DFT results

HSE06 ΔSCF on r2SCAN geometries predicts that an O atom (of a hydroxyl; neighbours Ga at 1.92 Å (which has 4 O), In at 2.21 Å (6 O), Zn at 2.29 Å (5 O); H at 0.982 Å; 0.98 Å from the defect) at interstitial H (charge +1; as a hydroxyl; nearest metals Zn at 2.2 Å, Ga at 2.3 Å, In at 2.4 Å, In at 2.6 Å and Zn at 2.7 Å) in amorphous-phase InGaZnO4 (remark: a learned potential made the glass; without the cell's charged background, about 0.2 eV higher per unit of positive charge) has an oxygen 1s core-level binding energy minus its mean value in the film without defects of 1.99 eV.